Simulation summary

| compound | method | result |
|---|---|---|
| Pd(111) covered with a layer of Pt$_3$Au | VASP (RPBE) | energy change of the most favourable swap with the second atomic layer -0.11 eV; ORR overpotential 0.643 V; HER overpotential η$_{HER}$ 0.29 V; electrochemical dissolution potential 1.17 V |
| Si: silicon with 1 Pt and 1 H added, structure c78ee0 | Our DFT code (PBEsol) | E − E$_{start}$ -0.44 eV |